Calculated properties

According to DFT-r2SCAN, Pt₉Ge₅As [P2₁/m] (pair arrangement: intermediate) (remark: doubtful) has a pair interaction energy E_int (negative values indicate attraction) of 0.047 eV. According to DFT-HSE06, Ti4Ta4C7N [Fdd2] (far pair) (remark: doubtful: it includes the strain energy of another functional's geometry) has a pair interaction energy E_int (negative values indicate attraction) of 0.091 eV. At the DFT-r2SCAN level, Ni6V6O19Cl2 [P1] (far pair) (remark: doubtful: the cells may differ in a second way, such as a distortion that only some of them made, so their differences needn't come from the stated change) shows a pair interaction energy E_int (negative values indicate attraction) of -0.254 eV. According to DFT-HSE06, Be₇FeCu₈ [I4/mmm] (pair in the close arrangement) (remark: doubtful: it includes the strain energy of another functional's geometry) has a pair interaction energy E_int (negative values indicate attraction) of -0.436 eV. At the MACE-MPA-0 (machine-learned potential) level, Sr₄Mg₂In₆Al₇Cd [C2] (pair in the close arrangement) shows a pair interaction energy E_int (negative values indicate attraction) of -0.036 eV. According to DFT-PBEsol, NbSi₇N₈O₄ [P1] (pair in the close arrangement) (remark: doubtful: the cell isn't fully relaxed) has a pair interaction energy E_int (negative values indicate attraction) of -1.224 eV. At the MACE-MPA-0 (machine-learned potential) level, In₇NiSe₈ [Cm] (dopants on mutually distant sites) (remark: doubtful: it includes the strain energy of another functional's geometry) shows a pair interaction energy E_int (negative values indicate attraction) of -0.120 eV. According to DFT-r2SCAN, Mg3Pb12Te2S10Se3 [Cm] (middle pair) has a pair interaction energy E_int (negative values indicate attraction) of -0.028 eV. According to DFT-HSE06, Ta₄CrMo₅C₄N₆ [Cm] (pair arrangement: intermediate) (remark: doubtful: it includes the strain energy of another functional's geometry) has a pair interaction energy E_int (negative values indicate attraction) of -1.838 eV. According to SevenNet-0 (machine-learned potential), TiCo₇Al₈ [Fd-3m] (dopants on mutually distant sites) has a pair interaction energy E_int (negative values indicate attraction) of 0.559 eV. According to r2SCAN+rVV10, HfW2MoSi7As [Cmmm] (far pair) (remark: doubtful) has a pair interaction energy E_int (negative values indicate attraction) of 0.103 eV. At the DFT (LDA) level, Ca₄Ta₄SO₁₃ [Pmm2] (pair arrangement: intermediate) (remark: doubtful: it includes the strain energy of another functional's geometry) shows a pair interaction energy E_int (negative values indicate attraction) of -2.159 eV. According to DFT-r2SCAN, Fe9ReGe8 [P-62m] (far pair) (remark: doubtful) has a pair interaction energy E_int (negative values indicate attraction) of 0.364 eV. According to DFT-r2SCAN, ScCu₅Ga₆Si [Cm] (pair in the close arrangement) (remark: doubtful: the reference from which the result counts may be unsound) has a pair interaction energy E_int (negative values indicate attraction) of 0.082 eV. At the DFT-r2SCAN level, YSc₆Se₇S [P-4m2] (pair arrangement: intermediate) (remark: doubtful) shows a pair interaction energy E_int (negative values indicate attraction) of 0.271 eV. According to optPBE-vdW, Cu₅SbAs₂Se₈ [P1] (dopants on mutually distant sites) (remark: doubtful: it includes the strain energy of another functional's geometry) has a pair interaction energy E_int (negative values indicate attraction) of -0.502 eV. According to DFT-r2SCAN, Cs₄Al₄AsTe₇ [P1] (pair in the close arrangement) has a pair interaction energy E_int (negative values indicate attraction) of -0.619 eV. At the DFT-r2SCAN level, MnRu₇Si₄ [Cc] (dopants on mutually distant sites) (remark: doubtful: it includes the strain energy of another functional's geometry) shows a pair interaction energy E_int (negative values indicate attraction) of -0.056 eV. According to DFT-PBEsol, Ag₄Cd₂Sn₂Te₇Se [P1] (pair in the close arrangement) has a pair interaction energy E_int (negative values indicate attraction) of -0.006 eV. According to PET-OMat-S (machine-learned potential), Sn6Ge14As [Cm] (close pair) has a pair interaction energy E_int (negative values indicate attraction) of 0.278 eV. At the DFT-r2SCAN level, Li₁₀Ga₂SeS₇ [Cm] (pair in the close arrangement) shows a pair interaction energy E_int (negative values indicate attraction) of -0.029 eV. According to DFT-HSE06, Mg2FeCu7In2 [P21] (middle pair) (remark: doubtful: it includes the strain energy of another functional's geometry) has a pair interaction energy E_int (negative values indicate attraction) of -0.045 eV. According to MS1, Mg₄MnNi₇ [P2/m] (dopants on mutually distant sites) (remark: doubtful: it includes the strain energy of another functional's geometry) has a pair interaction energy E_int (negative values indicate attraction) of -0.001 eV. At the DFT (LDA) level, Ba4Mg2AsO5 [P1] (middle pair) (remark: doubtful: it includes the strain energy of another functional's geometry) shows a pair interaction energy E_int (negative values indicate attraction) of -2.426 eV. According to DFT-HSE06, Hf₁₃Re₂Te₁₀ [I4] (dopants on mutually distant sites) (remark: doubtful: it includes the strain energy of another functional's geometry) has a pair interaction energy E_int (negative values indicate attraction) of 1.275 eV. According to DFT-PBEsol, Y₉Sn₃PTe₅ [C2] (dopants on mutually distant sites) (remark: doubtful: the reference from which the result counts may be unsound) has a pair interaction energy E_int (negative values indicate attraction) of 0.023 eV. At the SevenNet-l3i5 (machine-learned potential) level, CuMo₇N₈ [P3m1] (pair in the close arrangement) shows a pair interaction energy E_int (negative values indicate attraction) of 0.454 eV. According to DFT-HSE06, Ag₅SnP₂Se₈ [P1] (dopants on mutually distant sites) (remark: doubtful: it includes the strain energy of another functional's geometry) has a pair interaction energy E_int (negative values indicate attraction) of -0.341 eV. According to DFT-HSE06, Sn₄Si₂Ge₅N [P1] (pair arrangement: intermediate) (remark: doubtful: it includes the strain energy of another functional's geometry) has a pair interaction energy E_int (negative values indicate attraction) of -1.809 eV. At the rVV10 level, Al₂In₁₃Ga₉Se₂₄ [P31m] (pair in the close arrangement) shows a pair interaction energy E_int (negative values indicate attraction) of 0.177 eV. According to vdW-DF2, Cd₄Zn₃SeS₆ [C2] (pair arrangement: intermediate) (remark: doubtful: it includes the strain energy of another functional's geometry) has a pair interaction energy E_int (negative values indicate attraction) of 0.004 eV. At the rVV10 level, In7FeSe8 [Pm] (middle pair) (remark: doubtful) shows a pair interaction energy E_int (negative values indicate attraction) of -0.099 eV.